First-principles data

compound, symmetry, case, functional, computed band gap Eg [eV]
Ni₈MoV, P4/m, +0.8% uniaxial strain parallel to [100], HSE, 0.00
Al₂NiRu₄W, R-3m, -1.2% (10-10) biaxial strain, r²SCAN, 0.00
AuSi₄Sb₂, C2/m, -2% (001) biaxial strain, HISS, 0.00
ordered Al₀.₂₅Ga₀.₇₅SCl, Cm, -, DSH, 5.92
C5H4N2O2, P21/m, "-3% uniaxial strain along [010], other dimensions held", DD-RSH-CAM, 6.45
Si₂H₂Cl₄, P2₁/c, -, r2SCAN+D3(BJ), 5.02
Sn₂PtPdS₆, Cm, -, HSE, 1.96
NaNCO, R3m, +2.4% (0001) biaxial strain, GW (G0W0 from PBE), 7.60
ZnIr₃Mo₂, P4/mmm, -, LDA, 0.00
BiIn₅Ag₂Ni₂, P3m1, +3% (0001) biaxial strain, AM05, 0.00
RbErS2, R-3m, -, SOGGA, 0.00
C₂H₈CdI₂N₄Te₂, P2₁/c, -, DD-RSH-CAM, 4.20